Computed values

## gaseous Ir(NH3)⁺, triplet, cation of: ammineiridium
PBE0-D3(BJ)//ωB97X-D3(BJ) results
remark: the singlet is spin-contaminated, so the true gap is probably about twice this
relative electronic energy of the singlet (triplet = 0): 0.24 eV

## reaction Ru(Me-amd)2* + O* → Ru(CH3NC(CH2)NCH3)(Me-amd)* + OH* on Ru(10-11), Me-amd: N,N'-dimethylacetamidinate
harmonic transition-state theory on r2SCAN+rVV10//rev-vdW-DF2 results
remark: the same calculation in rev-vdW-DF2 missed its lab check on barriers; a lower path, on which other bonds change too, may exist
log10 of the forward rate coefficient in s⁻¹ per surface site at 200 °C, for unit coverages of the reactants: -0.5
log10 of the forward rate coefficient in s⁻¹ per surface site at 300 °C, for unit coverages of the reactants: 1.9
log10 of the forward rate coefficient in s⁻¹ per surface site at 400 °C, for unit coverages of the reactants: 3.7
log10 of the site-normalized backward rate constant in s⁻¹ at unit coverages, 300 °C: 1.9

## reaction MoCl4(g) + CH3OH(g) → Mo(s) + CO(g) + 4 HCl(g)
ωB97M(2) with measured sublimation enthalpies results
remark: the same calculation in ωB97M-V missed its lab check
ΔH_298K for the reaction: 0.62 eV

## step in which adsorbed CHCC(C)CHCHC and adsorbed O react to give adsorbed CCHCHC(C)CC and adsorbed OH on Ir(211)
harmonic transition-state theory on RPBE//rev-vdW-DF2 results
log10 of the forward rate coefficient in s⁻¹ per surface site at 200 °C, for unit coverages of the reactants: -7.4
log10 of the forward rate coefficient in s⁻¹ per surface site at 300 °C, for unit coverages of the reactants: -3.8
log10 of the forward rate coefficient in s⁻¹ per surface site at 400 °C, for unit coverages of the reactants: -1.3
log10 of the site-normalized backward rate constant in s⁻¹ at unit coverages, 300 °C: -0.7

## amorphous phase of In-Ga-Zn-O with 3:1:1 cation stoichiometry, Ga atom (with a share of the trapped electrons; neighbours O at 1.87, 1.87 and 1.92 Å; nearest metal Zn at 2.33 Å; 3.32 Å from the defect) at interstitial H (charge -1; as a hydroxyl; nearest metals In at 2.6 Å, In at 2.6 Å, In at 3.2 Å, Ga at 3.3 Å and Zn at 3.7 Å)
r2SCAN results
remark: such values missed their lab check; a learned potential made the glass; metals trap two of the electrons, and in HSE06 such forms are almost never as stable as charge +1
⁷¹Ga quadrupole coupling C_Q (eQV_zz/h): -25.1 MHz
asymmetry parameter of the nuclear quadrupole interaction: 0.44

## N dangling bond (backed by two Si) with S in place of the N near the interface of Si4O5N2 on Si(001), a-Si4O5N2 side of interface 2, d = 3.7 Å
HSE06 results
remark: one site in one model; not checked against measurements
passivation reaction energy (negative if exothermic) exchanging atoms with orthorhombic S8 and N2 molecules (Fermi level at mid-gap of Si): -1.34 eV

## amorphous phase of In-Ga-Zn-O with 1:1:2 cation stoichiometry, O atom (neighbours Ga at 1.88 Å (which has 4 O), Zn at 1.94 Å (4 O), Zn at 2.03 Å (5 O), In at 2.26 Å (5 O)), quenched structure 6, no defects
r2SCAN results
remark: not checked against measurements; a learned potential made the glass
initial-state contribution to the O 1s binding energy shift from the average over O atoms in the defect-free film: 0.09 eV

## ZrSi2 (Cmcm), (111) surface, outer planes as cut: Zr/Zr/Si/Si2 at depths of 0.0/0.7/0.9/1.7 Å, axes: 3.7 × 14.8 × 3.7 Å
r2SCAN+rVV10//rev-vdW-DF2 results
remark: not checked against measurements
WF: 2.95 eV
measured: ZrSi2 (Cmcm): work function = 3.9 eV

## titanium mononitride (#225), O hopping between interstitial positions
RPBE + harmonic transition-state theory on rescaled r2SCAN geometries and vibrations results
remark: not checked against measurements; most of the impurity would be trapped at vacancies, so a measured diffusivity would be lower
log10 of the diffusion coefficient in m²/s at 100 °C: -20.2
log10 of the diffusion coefficient in m²/s at 400 °C: -13.8
log10 of the diffusion coefficient in m²/s at 800 °C: -10.8
activation energy for diffusion from the Arrhenius slope at 400 °C: 1.06 eV
log10 D0 (D0 in m²/s, T = 400 °C): -5.9

## gaseous SiHMeCl2, name: dichloro(methyl)silane
PBE0-D3(BJ)//ωB97X-D3(BJ) results
remark: this method's mean absolute error is over its lab check's limit; the ion is at best metastable
EA_ad: 0.14 eV

## gaseous Mg(NH2)(OtBu), name: amido(tert-butoxo)magnesium
binary-encounter-Bethe (BEB) theory on Hartree-Fock orbitals with an ωB97M-V threshold results
remark: not checked against measurements
ionization rate constant Kiz for Maxwellian electrons at Te = 2 eV: 4.2e-16 m³/s
ionization rate constant Kiz for Maxwellian electrons at Te = 3 eV: 3.3e-15 m³/s
ionization rate constant Kiz for Maxwellian electrons at Te = 5 eV: 2.2e-14 m³/s
ionization rate constant Kiz for Maxwellian electrons at Te = 10 eV: 1.2e-13 m³/s

## Al-substituted rutile TiO2 (16-f.u. supercell, 2 Al_Ti, 1 oxygen vacancy), lowest arrangement found, (100) film at -2% biaxial strain, space group Cm, the ideal rutile cell's axes, single domain at 0 K and fixed strain
LDA results
remark: the same calculation in r2SCAN+rVV10 missed its lab check; the rutile cell can't hold a distortion that may lower it; undoped rutile TiO2 comes out much too soft
large-signal εr (E ⊥ film plane, ±1 MV/cm): 70.1
field-induced polarization perpendicular to the film at 1 MV/cm, for the stiffer field polarity: 6.09 μC/cm²
electrostatic energy density stored at 1 MV/cm in the dielectrically stiffer direction along the film normal: 2.99 J/cm³

## reduction half-reaction [NiCl2(H2O)4]⁺ + e⁻ → [NiCl2(H2O)4] in water
ωB97M-V/SMD//B3LYP-D4 with no outer waters and a literature proton hydration energy results
remark: this method missed its lab check; the method's mean absolute error on like measurements is 0.49 V; spin-contaminated
standard electrode potential vs SHE: 2.33 V

## monoclinic hafnia (#14), S at the O position, on O bonded to 3 Hf at 2.08 Å on average, magnetization 1 μB per cell at charge +1 and 0 μB per cell at charge 0
HSE06 + one-dimensional multiphonon theory results
remark: it has rearranged away from the named sites; one charge is never the lowest (negative U); other routes probably dominate; such values missed their lab check badly, and real capture can be far faster
direct non-radiative multiphonon capture cross-section for electrons at 300 K, defect initially in charge state +1: 1.4e-24 cm²
direct non-radiative multiphonon capture cross-section for electrons at 450 K, defect initially in charge state +1: 1.3e-22 cm²
Cn (300 K, direct multiphonon capture, defect charge q = +1 before capture): 1.3e-17 cm³/s

## α-quartz SiO2 (P3221), As on Si's site next to interstitial F, charge +1, spin 1/2, about C1 symmetry, nucleus: O with 2 Si at 1.60 to 1.62 Å, 4.06 Å from the atom with the most spin
HSE06 results
principal component of A(¹⁷O) with the smallest absolute value: 0.22 MHz
intermediate-magnitude principal value of the ¹⁷O hyperfine tensor: 0.39 MHz
largest-magnitude principal value of the ¹⁷O hyperfine tensor: -10.4 MHz
core-polarization contribution to the ¹⁷O isotropic hyperfine coupling constant: 2.79 MHz

## amorphous phase of In-Ga-Zn-O with 1:3:2 cation stoichiometry, Ga atom (bonded to 4 O; 3.68 Å from the defect) at interstitial H (charge -1; as H on metal; nearest metals Ga at 1.6 Å, Ga at 2.5 Å, Zn at 2.8 Å, Zn at 2.9 Å and Zn at 3.4 Å)
r2SCAN results
remark: not checked against measurements; a learned potential made the glass; usually not the lowest form at this charge; includes a lasting rearrangement of the glass; without the cell's charged background, about 0.2 eV higher per unit of positive charge; with the core hole its sign may differ
initial-state contribution to the Ga 1s binding energy shift from the average over Ga atoms in the defect-free film: -0.43 eV
initial-state Ga 1s core-level binding energy shift relative to the same atom in the defect-free structure: -0.18 eV

## gaseous TiCl(NH2)3, name: triamidochlorotitanium
ωB97M-V without VV10//ωB97X-D3(BJ) results
remark: not checked against measurements
orientationally averaged static electronic polarizability: 12.1 Å3

## gaseous TiCp2(NEtMe)2
PBE0-D3(BJ) results
min. d(Ti-C) (central atom–ligand): 2.420 Å
d_max(Ti-C), center to ligand: 2.486 Å
Ti-L bond length (L bound through N): 1.970 Å
partial charge on the central Ti from IAO population analysis: 1.27 e
net atomic charge of the central titanium atom by Bader partitioning: 1.95 e

## wurtzite AlN (P63mc), Br on N's site, charge +2, no free-carrier scattering, 1e20 defects/cm³
HSE06 (partly with r2SCAN force constants) + T-matrix and Boltzmann transport results
remark: the same calculation in r2SCAN missed its lab check on dopants that give free carriers; the defect's scattering is probably a little low
average phonon-defect scattering rate at 2 THz due to force-constant changes only: 0.19 ns⁻¹
average phonon-defect scattering rate at 3 THz due to force-constant changes only: 1.3 ns⁻¹
average phonon-defect scattering rate at 4 THz due to force-constant changes only: 5.5 ns⁻¹
average phonon-defect scattering rate at 6 THz due to force-constant changes only: 150 ns⁻¹
average phonon-defect scattering rate at 8 THz due to force-constant changes only: 140 ns⁻¹
average phonon-defect scattering rate at 12 THz due to force-constant changes only: 140 ns⁻¹

## gaseous SiClBr2⁻, singlet, anion of: dibromochlorosilyl radical
ωB97X-D3(BJ) results
Si–Cl distance: 2.173 Å
silicon–bromine distance (centre to ligand): 2.364 Å
Br–Si–Br interatomic angle: 97 deg
bromine–silicon–chlorine angle: 97 deg

## tetragonal (P42/nmc) HfO2 with Ce on 12.5% of the cation sites, clamped to the polar phase's (001) plane at +2% biaxial strain, in its own lowest orientation, one quasi-random Hf28Ce4O64 cell
r2SCAN+rVV10 results
remark: the tetragonal cell is distorted, and is tetragonal only on average
calculated density: 9.643 g/cm^3
effective polar phonon frequency ω_eff: 322 cm^-1

## the aqueous cleavage of the Si-N bond of Si(NH2)(OH)2-N(SiH3)2 (a cluster model of silicon nitride) by HF2⁻, 3 further explicit waters, etchant at 1 mol/L, associative path
LC-ωPBE-D3(BJ)/SMD//B3LYP-D4 results
remark: this method missed its lab check; the change with temperature is unreliable; probably overstates the barrier, as another protonated group would leave first; ωB97M-V's Si-N barriers are far below those from measured etch rates
log10 of the Eyring rate constant per bond (s⁻¹) at 80 °C and 1 M etchant: 3.5

## unsupported 7-cation-layer slab model of the rutile (P42/mnm) GeO2 (101) surface, clean slab
r2SCAN+rVV10 results
remark: not checked against measurements; the k-mesh can miss a band edge
ionization energy averaged over both surfaces: 7.75 eV
EA (average of both surfaces): 5.50 eV
computed bandgap (counting any surface states): 2.25 eV

## bare, unpassivated (001) surface of the C54 polymorph of TiSi2, surface Ti atom (bonded to 8 Si, and to N of the adsorbate; 0.1 Å above the adsorbate-free surface's top heavy atom) beside intact adsorbed SiMe2(NMe2)2, surface coverage 0.64 nm⁻²
r2SCAN on r2SCAN+rVV10 geometries results
remark: the thin slab distorts; the surface is metastable, as it has a lower form
ground-state QTAIM charge of Ti: 1.32 e
final-state Bader charge of Ti, including the core-hole charge: 0.92 e